Calculated properties

CH3C(CH)CHC(CH3)CH2O adsorbed on the Ru (10-11) facet by rev-vdW-DF2 => net adsorbate charge (Bader partitioning of the electron density) -1.10 e, ΔΦ upon adsorption (1 adsorbate per 0.93 nm²) -1.07 eV, highest adsorbate normal-mode frequency (harmonic approximation) 3017 cm^-1